| compound | space group | case | method | result |
|---|---|---|---|---|
| In2GaAlP4 | Cm | - | r2SCAN+D3(BJ) | computed min. direct gap 1.540 eV |
| InAl3N4 | Amm2, No. 38 | (001) biaxial strain, ε = +1.5% | r²SCAN | V/N 11.8 Å³/atom |